HSE06 ΔSCF on r²SCAN+rVV10 geometries run on bare (110) face of GaAs, surface As atom (bonded to 3 Ga, and to Al of the adsorbate; 0.2 Å below the adsorbate-free surface's top heavy atom) beside intact adsorbed AlEt3, surface coverage 0.74 nm⁻² (remark: its lab check passed, but had no case like this; partly dissociated, with a bond stretched by over 18%; its calibration, in a metal, may not carry over) finished: core-level As 3d5/2 binding energy (from the vacuum level of the adsorbate-free surface, calibrated to one measured line) = 45.98 eV